{"formula": "FeAl31Bi16P16", "sg": "C2", "xc": "r²SCAN+rVV10", "G [GPa]": 36, "elastic modulus (E) [GPa]": 91}
{"formula": "Li2Tl2SnTe4", "sg": "Ibam", "xc": "r²SCAN+rVV10", "mass per unit volume [g/cm³]": 6.07, "energy above the convex hull of competing phases [meV per atom]": 40, "E_coh per atom [eV/atom]": 2.94}
{"formula": "Ni2RhB", "sg": "Cmcm", "xc": "DFT-r2SCAN", "G [GPa]": 82, "elastic modulus (E) [GPa]": 221}
{"formula": "Cu16In7BO32", "sg": "C2", "xc": "r²SCAN+U", "bulk elastic modulus [GPa]": 158}